Calculated properties

FeCl2 (R-3m) | optB88-vdW | bulk modulus B 30 GPa [observed: bulk modulus 35.3 GPa]
Pd2PtMn3 (P4/mmm, tetragonal) | OFR2 (remark: not the ground state) | magnetic moment 2.22 μB/atom
MgLi2Cl4 (Cmmm, orthorhombic) | ωB97X | calculated smallest valence-to-conduction band gap at the same k-point 12.24 eV
In2AlN2P (P3m1, trigonal), +2.25% shear strain between [11-20] and [1-100] | PBEsol | calculated band gap Eg 0.00 eV
MnAgNaTe2 (Cm, monoclinic) | PBEsol+DMFT | max. long-lived d moment (PM state) 4.812 μB | maximum instantaneous local moment of a d shell 4.832 μB
SrNa2Se2 (P-3m1, trigonal), +1% biaxial strain in the (11-20) plane | PBEsol+D3(BJ) | CBM effective mass 0.22 m0
Pb6GeSi5 (P3m1, trigonal) | HSE06 | density of states within about 0.4 eV of the Fermi energy 0.214 states/eV per atom
KCrF6 (R-3), spins 120° spiral | r2SCAN | magnetic moment 0.00 μB/atom